At the SevenNet-0 (machine-learned potential) level, iron substituting for platinum (site 1 of 3) in a sheet of Pt₄SSe₇ (1-in-8 replacement) shows a substitution energy of 0.16 eV.
According to PBEsol, Al substituting for Si in Fe3Si in Fm-3m (1 in 8) has a substitution energy of 0.73 eV.
At the PBEsol level, mercury substituting for indium (site 1 of 2) in defect chalcopyrite In₂ZnSe₄ (1-in-10 replacement) shows a substitution energy of 1.67 eV.
According to PBEsol, arsenic substituting for germanium (site 2 of 3) in GeSi₃ in R3, No. 146 (1-in-6 replacement) has a substitution energy of 0.45 eV.
At the PBEsol level, copper substituting for mercury in zinc blende HgTe (1-in-16 replacement) shows a substitution energy of 0.34 eV.
According to PET-OMat-S (machine-learned potential), silicon substituting for gallium in GaLiNaH₂ in I4mm, No. 107 (1-in-5 replacement) has a substitution energy of 0.49 eV.
At the AM05 level, tin substituting for titanium (site 1 of 2) in Ti₂SrBaO₆ in Cm, No. 8 (1-in-6 replacement) (remark: doubtful: it includes the strain energy of another functional's geometry) shows a substitution energy of 5.37 eV.
According to PBEsol, tin substituting for indium in Al₂InP₃ in P3m1, No. 156 (biaxially strained by -2.4% in the (0001) plane ({111} in cubic notation), substituted fraction 1/4) has a substitution energy of 0.96 eV.
According to PBEsol, gallium substituting for silicon in Mo₅B₂Si in Fmmm, No. 69 (1-in-4 replacement) has a substitution energy of 1.08 eV.
At the PET-OMAD-S (machine-learned potential) level, lead substituting for antimony (6-fold site) in GeSb₄Te₄ in P-3m1, No. 164 (1-in-16 replacement) shows a substitution energy of -0.47 eV.
According to vdW-DF-cx, iron substituting for tungsten in Mo₂WTa₂C₅ in P3m1, No. 156 (1-in-4 replacement) (remark: doubtful: it includes the strain energy of another functional's geometry) has a substitution energy of 1.42 eV.
At the PBE+D3(BJ) level, nitrogen substituting for oxygen in SnOS in P2₁3, No. 198 (1-in-16 replacement) (remark: doubtful: it includes the strain energy of another functional's geometry) shows a substitution energy of 4.03 eV.
According to PBE, gallium substituting for silicon (site 2 of 7) in Ge₃Si₇ in Cm, No. 8 (1-in-21 replacement) (remark: doubtful: it includes the strain energy of another functional's geometry) has a substitution energy of 0.31 eV.
According to LDA, zirconium substituting for indium in AlInScN₃ in P3m1, No. 156 (1-in-4 replacement) has a substitution energy of -3.68 eV.
According to PBE, aluminum substituting for silicon in PtHfSi in Pnma, No. 62 (1-in-8 replacement) has a substitution energy of 0.60 eV.
At the PBE+D3 level, aluminum substituting for silicon (site 2 of 2) in 4H-SiC in P6₃mc, No. 186 (1-in-16 replacement) (remark: doubtful: it includes the strain energy of another functional's geometry) shows a substitution energy of 1.66 eV.